AlCo4Fe2Ga (P4/mmm, no. 123), superlattice period 1 + 1 by DFT-r2SCAN => density of states N(E) averaged over approximately E_F ± 0.4 eV 0.417 states/eV per atom, spin polarization near the Fermi level -10.65 %, largest atomic spin magnetic moment 2.922 μ_B
AgCl3FeI (P1, no. 1) by DFT-r2SCAN => net magnetization 0.83 μB/atom
AuCs2CuSe2 (C2/m, no. 12) by DFT-PBEsol (remark: doubtful) => orientationally averaged effective hole mass (harmonic average) 0.379 m₀
Co2Ag (I4/mmm) by PBEsol+DMFT => maximum PM-phase persistent d-shell moment 1.072 μ_B, largest instantaneous d-shell magnetic moment 1.684 μ_B, quasiparticle mass enhancement 1/Z 3.289
HgSe2Sn, atomically thin sheet, bilayer, parallel stacking, Se above a hollow site by HSE06+D3(BJ) (remark: doubtful) => electron affinity (EA) 4.11 eV
Ba8PbGeP2 (P4/mmm), 1 + 1 superlattice by DFT-PBEsol => density of states N(E) averaged over approximately E_F ± 0.4 eV 0.645 states/eV per atom, polycrystalline shear modulus in the Voigt-Reuss-Hill approximation 9.77 GPa, E_Hill 26.03 GPa, second-order elastic constant C11 39.88 GPa, second-order elastic constant C12 24.05 GPa, second-order elastic constant C13 12.90 GPa
Ir2SSeSn2 (P-1, no. 2), superlattice period 4 + 4 by DFT-r2SCAN => effective mass of electrons 1.79 m₀
ordered Hf0.5Zr0.5Ge (P21/m, no. 11), superlattice period 4 + 4 by optB88-vdW => density of states N(E) averaged over approximately E_F ± 0.4 eV 0.306 states/eV per atom
NbMoB4 (P6/mmm), 1 + 1 superlattice by HSEsol => calculated VBM–CBM gap 0.00 eV
CGeSn (I41md, no. 109) by DFT-r2SCAN (remark: doubtful: it includes the strain energy of another functional's geometry) => formation energy from the elements 0.79 eV per atom
Cu2SiGeAs2S2 (R3m), 1 + 1 superlattice by DFT-r2SCAN => atomic volume 19.5 Å3/atom
Al2NiPdTc2Ti2 (P-4m2, no. 115), superlattice period 1 + 1 by DFT-r2SCAN => atomic volume 13.9 Å3/atom